- gas-phase reaction CH2CNCCH → CHCNC + CH2: a collision-limit estimate on PBE0-D3(BJ) with Lindemann falloff (remark: not checked against measurements; the products need a change of spin) log10 of an upper bound on the rate constant in s⁻¹ (300 °C, in 100 Pa of N2) -20.0